| Formula | Functional | Shortest bond from adsorbate Al to surface Ir [Å] | Shortest bond from adsorbate Al to surface Al [Å] | Shortest bond from adsorbate C to surface Ir [Å] | Shortest bond from adsorbate Cl to surface Al [Å] | Longest Al-C bond length within the adsorbate [Å] | Longest C-C bond length within the adsorbate [Å] |
|---|---|---|---|---|---|---|---|
| Al(C2H5)2Cl* on Al/Ir-terminated IrAl(110) | rev-vdW-DF2 | 2.47 | 2.85 | 2.24 | 2.53 | 2.46 | 1.54 |